Calculated properties

Ti<sub>2</sub>UNa<sub>2</sub>S<sub>6</sub> in C2/m
functional: DFT (r2SCAN)
U local moment: 1.95 μ_B
Ti local moment: 0.71 μ_B

Np<sub>2</sub>AcTl<sub>3</sub>Te<sub>6</sub> in C2/m
functional: r2SCAN+rVV10
Np local moment: 3.85 μ_B

SnEu<sub>2</sub>LaN in P4/mmm
functional: r2SCAN+rVV10
La local moment: 0.07 μ_B
Eu local moment: 6.61 μ_B
Sn local moment: -0.13 μ_B
N local moment: -0.17 μ_B

Hf2ZrTaFe8 in P3m1
functional: DFT (r2SCAN)
Zr local moment: -0.56 μ_B
Ta local moment: -0.70 μ_B